* SrGe4O9 (P321): HSE06 ΔHf -1.96 eV/atom
* K2GeSi6O15 (P-1), temperature: 300: r2SCAN c-axis lattice thermal conductivity at 300 K from the Boltzmann transport equation with r2SCAN 2.10 W m-1 K-1
* MnMo5 (P4/mmm), (201) facet: r2SCAN WF 3.80 eV
* Zn3CaSr (Cmcm), spin-orbit: if heavy: isotropic Eliashberg theory in r2SCAN isotropic Eliashberg Tc 1.2 K